DFT results

Within optB88-vdW, TaMoSe4 (space group Cm) is found to have a density of states within about 0.2 eV of the Fermi level of 0.537 states/eV per atom.